DFT results

| Formula | Space group | Method | Remark | Result |
|---|---|---|---|---|
| Ti2Mo3S5Se5 | No. 8 | DFT-r2SCAN | doubtful: it includes the strain energy of another functional's geometry | formation energy -0.9 eV per atom |
| Sr8ZnBi5 | I-4 | HSE03 | - | mean density of states in a window of roughly ±0.4 eV centred on EF 0.366 states/eV per atom |